{"compound": "Ti4Fe5Al", "space_group": "P4/mmm", "method": "DFT-r2SCAN", "Fermi-level density of states [per eV per atom]": 0.22}
{"compound": "La4SiBiN", "space_group": "Cmcm", "method": "r2SCAN+rVV10", "Fermi-level density of states [per eV per atom]": 0.53}
{"compound": "Nb2IrPd", "space_group": "P4/mmm", "method": "DFT-r2SCAN", "Fermi-level density of states [per eV per atom]": 0.78}
{"compound": "YAuIn2", "space_group": "Cmcm", "method": "DFT-r2SCAN", "Fermi-level density of states [per eV per atom]": 0.40}
{"compound": "Hf2Co2Sn", "space_group": "P4/mbm", "method": "DFT-r2SCAN", "Fermi-level density of states [per eV per atom]": 0.24}
{"compound": "Zr2AsP", "space_group": "R3m", "method": "DFT-r2SCAN", "Fermi-level density of states [per eV per atom]": 0.17}
{"compound": "beta-niobium subnitride", "method": "DFT-r2SCAN", "Fermi-level density of states [per eV per atom]": 0.37}
{"compound": "Y5PTe4", "space_group": "I4/mmm", "method": "r2SCAN+rVV10", "Fermi-level density of states [per eV per atom]": 0.40}